Simulation summary

TiNbMoAl2 in P-1
functional: MS-B86bl
DOS near EF (about ±0.4 eV): 0.717 states/eV per atom

WCrMn4 in F-43m
functional: r2SCAN
DOS near EF (about ±0.4 eV): 1.281 states/eV per atom

hexagonal Mn3Ge in P63/mmc, Co_Ge defect, 1 out of 6
functional: PBEsol
DOS near EF (about ±0.4 eV): 1.211 states/eV per atom
degree of spin polarisation around EF: 14.92 %
maximum spin magnetic moment on a single atom: 1.624 Bohr magnetons

Pt3CuAl6 in P3m1
functional: HSE06
DOS near EF (about ±0.4 eV): 0.154 states/eV per atom

Ca6Pt5Ag in Cmmm
functional: r2SCAN
DOS near EF (about ±0.4 eV): 0.228 states/eV per atom

Co3NiS8 in C2/m
functional: r2SCAN
DOS near EF (about ±0.4 eV): 0.559 states/eV per atom

Ca6VS4O4 in I4/mmm
functional: BLYP
DOS near EF (about ±0.4 eV): 0.192 states/eV per atom
degree of spin polarisation around EF: 99.85 %
maximum spin magnetic moment on a single atom: 0.991 Bohr magnetons

Sr2Pd3AuGa4 in P-4m2, Al substituting for Ga (site 1 of 3), 1 in 16
functional: HSE03
DOS near EF (about ±0.4 eV): 0.447 states/eV per atom

intermetallic Fe3Co3PdNi9 in Pm
functional: r2SCAN
DOS near EF (about ±0.4 eV): 0.778 states/eV per atom
degree of spin polarisation around EF: -66.39 %
maximum spin magnetic moment on a single atom: 3.131 Bohr magnetons

intermetallic Fe3Pt in R-3m, Pd_Pt defect, 1 out of 8
functional: r2SCAN+rVV10
DOS near EF (about ±0.4 eV): 0.572 states/eV per atom
degree of spin polarisation around EF: -50.89 %
M_tot per cell: 73.19 Bohr magnetons
maximum spin magnetic moment on a single atom: 3.023 Bohr magnetons

gold indium bismuth antimonide (Au6In2BiSb3) in Pm
functional: GAM
DOS near EF (about ±0.4 eV): 0.370 states/eV per atom

intermetallic Ti2Ta5 in I4/mmm, C_i^0 defect, cell size N_atoms = 35
functional: HSE06
DOS near EF (about ±0.4 eV): 1.045 states/eV per atom